| Compound | Space group | Case | Functional | Result |
|---|---|---|---|---|
| Sc3Ni4P4 | Immm, No. 71 | - | r2SCAN meta-GGA | mean atomic volume 13.3 A^3/atom |
| SnAsTe3 | P2_1/m, No. 11 | - | r2SCAN+rVV10 | elastic modulus c46 5.7 GPa |
| Ba2Ag3AuBi4 | P-4m2, No. 115 | - | r2SCAN+rVV10 | ρλ along the worst axis 93.3 ×10⁻¹⁶ Ω m² |
| ZnGa2Se2S2 | P1, No. 1 | - | HSE06 hybrid DFT | theoretical bandgap energy 2.89 eV |
| BaMgAgZn2 | Imm2, No. 44 | - | r2SCAN meta-GGA | elastic modulus c44 21.1 GPa; elastic modulus c55 20.8 GPa; elastic modulus c66 10.7 GPa |
| PtInGa | P-62m | - | r2SCAN meta-GGA | Pt 5d partial density of states at the Fermi level per eV per Pt atom 0.26; In 5s partial density of states at the Fermi level per eV per In atom 0.12; In 5p partial density of states at the Fermi level per eV per In atom 0.23; Ga 4s partial density of states at the Fermi level per eV per Ga atom 0.15; Ga 4p partial density of states at the Fermi level per eV per Ga atom 0.33 |
| HfZr2Ni3PdAs4 | Pm, No. 6 | - | HSE06 hybrid DFT | theoretical bandgap energy 0.00 eV |
| lanthanum cobalt manganite | P2_1/c, No. 14 | - | r2SCAN+U | shear modulus μ 77.1 GPa; Young modulus 200 GPa; Poisson ratio 0.30; density ρ 6.84 g/cm^3; bulk modulus 164 GPa; universal anisotropy factor AU 0.07 |
| Zr4PS5 | C2/m | - | r2SCAN meta-GGA | unscreened Drude plasma frequency ħω_p 3.28 eV; minimum Drude plasma frequency over polarization directions 1.88 eV; energy of the lowest-lying plasmon 19.58 eV; absorptance averaged over the solar spectrum in the opaque limit 60 %; luminous transmittance of a 10 nm thick film 44 %; bandwidth of hyperbolic dispersion 0.44 eV |
| SrCu4Au8 | I4/mmm, No. 139 | - | r2SCAN meta-GGA | interband ε2 averaged over 800–2500 nm 56 |
| LaAgSb2 | P4/nmm | - | r2SCAN+rVV10 | interband ε2 averaged over 800–2500 nm 13 |
| Ba2Au5Ga3 | P-4m2, No. 115 | - | r2SCAN meta-GGA | R(450 nm) 56 %; R(550 nm) 60 %; R(633 nm) 66 %; R(650 nm) 66 % |
| TiICl2 | P-1 | - | r2SCAN+U+rVV10 | μ_0M_s 0.099 T |
| Ta6NiAu | Pm-3, No. 200 | - | r2SCAN meta-GGA | EFG tensor eigenvalue Vzz for Ta 14.1 ×10²¹ V/m²; asymmetry parameter η of the Ta EFG tensor 0.19; magnitude of e²qQ/h at the Ta site 1079 MHz; highest zero-field quadrupole resonance frequency of the Ta nuclei 230 MHz; EFG tensor eigenvalue Vzz for Ni 0.00 ×10²¹ V/m²; EFG tensor eigenvalue Vzz for Au 0.00 ×10²¹ V/m² |
| LaNi2GaSb | P4/nmm, No. 129 | 121Sb Mössbauer spectroscopy | r2SCAN meta-GGA | antimony isomer shift referenced to InSb 2.15 mm/s; nuclear quadrupole coupling constant of antimony -2.25 mm/s; EFG tensor eigenvalue Vzz for Sb 5.14 ×10²¹ V/m²; asymmetry parameter η of the Sb EFG tensor 0.00 |
| SrPdGaSi2 | I-4m2, No. 119 | - | r2SCAN meta-GGA | Sr 4d partial density of states at the Fermi level per eV per Sr atom 0.24; Pd 4d partial density of states at the Fermi level per eV per Pd atom 0.19; Ga 4s partial density of states at the Fermi level per eV per Ga atom 0.045; Ga 4p partial density of states at the Fermi level per eV per Ga atom 0.096; Si 3p partial density of states at the Fermi level per eV per Si atom 0.23 |
| SrAu10Ge2 | Fmmm, No. 69 | - | r2SCAN meta-GGA | unscreened Drude plasma frequency ħω_p 4.93 eV; minimum Drude plasma frequency over polarization directions 4.36 eV; quasi-static Q_LSPR (−ε1/ε2) at 633 nm 0.84; absorptance averaged over the solar spectrum in the opaque limit 29 %; luminous transmittance of a 10 nm thick film 26 %; bandwidth of hyperbolic dispersion 0.00 eV |
| Ba2Pt2Sb | C2/c | - | r2SCAN+rVV10 | Ba 5d partial density of states at the Fermi level per eV per Ba atom 0.41; Pt 5d partial density of states at the Fermi level per eV per Pt atom 0.51; Sb 5s partial density of states at the Fermi level per eV per Sb atom 0.025; Sb 5p partial density of states at the Fermi level per eV per Sb atom 0.93 |
| Ca2Pd2Cd | Immm, No. 71 | - | r2SCAN meta-GGA | magnitude of e²qQ/h at the Pd site 162 MHz; highest zero-field quadrupole resonance frequency of the Pd nuclei 43.4 MHz; EFG tensor eigenvalue Vzz for Cd 15.0 ×10²¹ V/m²; asymmetry parameter η of the Cd EFG tensor 0.63 |
| Au3Sb2 | C2/c, No. 15 | - | r2SCAN meta-GGA | real part of the relative permittivity at 633 nm -4.1; absorptive part ε2 of the complex permittivity for 633 nm light 18 |
| Ba2Au4ZnGa3 | P-4m2, No. 115 | - | r2SCAN meta-GGA | magnitude of e²qQ/h at the Zn site 14.2 MHz; highest zero-field quadrupole resonance frequency of the Zn nuclei 4.26 MHz |
| PrYbS3 | Cmcm, No. 63 | - | r2SCAN meta-GGA | average net Bader charge per Pr atom 1.98 e; average net Bader charge per Yb atom 1.85 e; average net Bader charge per S atom -1.28 e |
| YPtCrO6 | P-31c, No. 163 | - | r2SCAN meta-GGA | 2p-projected electron count per O site in the occupied bands 4.8; occupied O 2p band center relative to the Fermi level -3.67 eV |
| Zr4FeRh | P4/mcc | - | r2SCAN meta-GGA | ΔEf -0.29 eV per atom |